Simulation summary

1. WMo3Te2S6 (P-6m2), holes: r2SCAN + SOC (remark: The undoped crystal's own electrons and holes change the coefficient by 10 μV/K or more up to 10²⁰ per cm³ at 300 K, up to 10²⁰ at 600 K and up to 10²¹ at 900 K, and the second set's often at heavier doping and lower temperature too. Those values, of which some even have their sign reversed, hang on the overlap, and on giving electrons and holes the same relaxation time. r2SCAN can close a real gap) Seebeck coefficient at 600 K and a carrier concentration of 1e+18 cm⁻³ 10 μV K⁻¹, Seebeck coefficient at 600 K and a carrier concentration of 1e+19 cm⁻³ 11 μV K⁻¹, Seebeck coefficient at 600 K and a carrier concentration of 1e+20 cm⁻³ 25 μV K⁻¹, Seebeck coefficient at 600 K and a carrier concentration of 1e+21 cm⁻³ 31 μV K⁻¹
2. BaBi₂O₄ (C2/m, #12), p-type carriers: HSE06 + SOC Seebeck coefficient at 600 K and a carrier concentration of 1e+18 cm⁻³ 757 μV K⁻¹, Seebeck coefficient at 600 K and a carrier concentration of 1e+19 cm⁻³ 558 μV K⁻¹, Seebeck coefficient at 600 K and a carrier concentration of 1e+20 cm⁻³ 360 μV K⁻¹, Seebeck coefficient at 600 K and a carrier concentration of 1e+21 cm⁻³ 162 μV K⁻¹